At the LDA level, AlNbO4 (C2/c) (remark: doubtful: it includes the strain energy of another functional's geometry) shows an energy of formation of -3.18 eV/atom.
According to BEEF-vdW, LuCuAl (P$\bar{6}$2m) (remark: doubtful: it includes the strain energy of another functional's geometry) has an energy of formation of -0.43 eV/atom.